Computed values

r2SCAN-L gives the (110) surface of Rb2TcCl2I4 in C2/m (18.3 Å film) a work function Φ of 5.27 eV. r2SCAN gives a neutral magnesium-site vacancy (next to 1 S and 3 Te) in trigonal ordered Mg0.25Zn0.75S0.5Te0.5 in P3m1 (48-atom cell, from the pure elements) an energy of formation of 3.03 eV. PET-MAD-S 1.6 (machine-learned potential) predicts that the monoclinic Ti2NbPd8(001) surface in C2/m (6.0 Å film) has a surface energy σ of 1.94 J/m^2. PET-OMAD-S (machine-learned potential) predicts that rhombohedral Au5In5Sn2Bi3 in R3m has an arithmetic mean of the Voigt and Reuss shear moduli of 9.12 GPa, a polycrystalline Young's modulus (Hill) of 26.14 GPa, a C11 of 75.54 GPa, a C12 of 58.40 GPa, a C13 of 59.16 GPa and a C33 of 78.52 GPa. HSE12 gives the (100) surface of tetragonal rubidium calcium chloride (RbCaCl3) in P4/mbm (3.7 Å film) a CBM depth below vacuum of 1.81 eV. PBEsol gives the tetragonal Hf3Zn2In(101) surface in P4/mmm (11.7 Å film) a work function Φ of 4.07 eV. PBEsol+DMFT predicts that hexagonal IrCo2 in P-6m2 (remark: not the ground state) has a max. long-lived d moment (PM state) of 0.846 μ_B, a maximum equal-time d-shell moment of 1.638 μ_B and a quasiparticle mass enhancement of 2.049. r2SCAN predicts that the orthorhombic Y4CN(110) surface in Imma (10.0 Å film) has a work function Φ of 2.62 eV. HISS predicts that WRu2Zn in P4/mmm has a calculated bandgap energy of 0.00 eV. HSEsol predicts that Sc substituting for Ge in A15 Nb3Ge in Pm-3n (6.25% Sc) has an average DOS within approximately ±0.4 eV of the Fermi level of 0.780 states/eV per atom. rMS-RPBEl gives tungsten at the vanadium position in orthorhombic Rb2AgVSe4 in Fddd (1 in 4) a total spin magnetic moment of the cell of 1 μ_B and a maximum site-projected spin moment of 1.046 μ_B. LDA gives neutral boron at an interstitial site in trigonal NiAuAgIn2 in P3m1 (30-atom cell) (remark: doubtful: the cells may differ in a second way, such as a distortion that only some of them made, so their differences needn't come from the stated change) an average DOS within approximately ±0.4 eV of the Fermi level of 0.445 states/eV per atom. SevenNet-0 (machine-learned potential) predicts that monoclinic SnIr2O6 in C2/m (remark: doubtful: it includes the strain energy of another functional's geometry) has a ΔE_f of -0.88 eV atom⁻¹. r2SCAN predicts that Cl substituting for Te in ScTeS in Cmcm (1 in 12) has an average DOS within approximately ±0.4 eV of the Fermi level of 0.279 states/eV per atom. HSE06 predicts that the monoclinic SbAlTe3(010) surface in P21/m (8.1 Å film) has a calculated bandgap energy of 1.78 eV. PBEsol predicts that a neutral titanium-site vacancy (site 3 of 3) in orthorhombic Ti5Ru6Sb in Immm (24-atom cell) (remark: doubtful: the average over energy may be far from the value at the Fermi level itself, and can even change the other way) has an average DOS within approximately ±0.4 eV of the Fermi level of 0.451 states/eV per atom. PBEsol predicts that the cubic Ba2AuP(110) surface in Fm-3m (16.5 Å film) has a surface energy σ of 0.55 J/m^2. HSE06 gives a neutral bismuth interstitial in orthorhombic Sc5SbBi4 in Immm (30-atom cell, from the pure elements) (remark: doubtful: it includes the strain energy of another functional's geometry) an energy of formation of 3.81 eV. PBEsol gives orthorhombic Ta6CN5 in Amm2 an average DOS within approximately ±0.4 eV of the Fermi level of 0.126 states/eV per atom and a mixing enthalpy with respect to P-62m TaN and P-62m TaC of -51.34 meV/atom. r2SCAN gives Mo substituting for Ta in Ta2N in P-31m (1 in 18) an average DOS within approximately ±0.4 eV of the Fermi level of 0.382 states/eV per atom. r2SCAN+rVV10 gives the (010) surface of MgCd2S3 in Immm (10.7 Å film) (remark: doubtful: it includes the strain energy of another functional's geometry) a surface energy σ of 0.58 J/m^2. SOGGA11 gives iridium at the vanadium position in D022 vanadium trialuminide (1 in 9) an average DOS within approximately ±0.4 eV of the Fermi level of 0.366 states/eV per atom. r2SCAN+D3(BJ) gives the (110) surface of VHfTaC3 in I4mm (6.6 Å film) a surface energy σ of 1.79 J/m^2. BEEF-vdW predicts that the orthorhombic Pd6NiIn5(001) surface in Immm (19.4 Å film) has an average DOS within approximately ±0.2 eV of the Fermi level of 0.472 states/eV per atom. PBEsol predicts that anti-CdI2-type Ti2O in P-3m1 has an average DOS within approximately ±0.4 eV of the Fermi level of 0.431 states/eV per atom. PBEsol gives a neutral Na vacancy in Na2HgBr4 in Cmmm (28-atom cell, from the pure elements) an energy of formation of 3.97 eV. LDA gives the hexagonal CoAl3(0001) surface in P63/mmc (11.2 Å film) a work function Φ of 3.79 eV. r2SCAN gives a neutral titanium-on-tungsten antisite defect in tetragonal Ti3WAl2 in P4/mmm (24-atom cell, from the pure elements) an energy of formation of 0.30 eV. r2SCAN+D3(BJ) gives the L12 ZrPt3(111) surface in Pm-3m (6.9 Å film) a surface energy σ of 2.43 J/m^2. HSE06 predicts that the cubic Co3Al(110) surface in Fm-3m (7.9 Å film) (remark: doubtful: the cells may be in different spin or electronic states, so their differences needn't come from the stated change) has an average DOS within approximately ±0.2 eV of the Fermi level of 0.118 states/eV per atom, a DOS spin polarization near E_F of 72.42 % and a maximum site-projected spin moment of 2.243 μ_B. BEEF-vdW gives the tetragonal FePdAl2(110) surface in P4/mmm (8.3 Å film) a calculated bandgap energy of 0.00 eV. rev-vdW-DF2 gives TiSnPtS4Se2 in Cm a directionally averaged hole effective mass (harmonic mean) of 0.417 m_e and a mixing enthalpy with respect to Cm Sn2PtS4Se2 and Cm Ti2PtS4Se2 of 13.48 meV/atom.